amorphous SiO₂ surface at a coverage of 4.1 OH per nm², C atom (in C3H6O; bonded to 3 H and C; C-C 1.52 Å) of reacted acetone (inserted into a surface Si-O bond), coverage 0.69 × 10¹⁴ cm⁻² | HSE06 ΔSCF on r2SCAN+rVV10 geometries (remark: its lab check passed, but had no case like this; one small patch, and a learned potential made the glass; the surface is metastable, as it has a lower form; other products may be lower) | binding energy E_b of the carbon 1s level with respect to the vacuum level of the surface without adsorbates (calibrated to one measured line): 290.80 eV